First-principles data

Calculations on TaV2CN2 in Amm2 (-0.8% biaxial strain in the (001) plane) with PBE yield a N(E) within ~0.2 eV of EF of 0.601 states/eV per atom, a ΔE vs. the undeformed cell of 2.928 meV/atom and a ⟨σ∥⟩ (tension positive) of -6.000 GPa.
With PBEsol, we obtain for monoclinic TiNiTe₄ in P2/m a N(E) within ~0.2 eV of EF of 0.690 states/eV per atom.
Calculations on trigonal RuCo₂Si₆ in P-3m1 with optB88-vdW yield a N(E) within ~0.2 eV of EF of 0.350 states/eV per atom.
Calculations on tetragonal TiIrO₄ in I-4m2 (+2% uniaxial strain along [110], other dimensions held) with SCAN yield a N(E) within ~0.2 eV of EF of 0.604 states/eV per atom.